DFT results

PBEsol run on Ga₃Rh (No. 221) finished: lowest optical phonon at the zone centre (negative if imaginary) = 30.11 cm⁻¹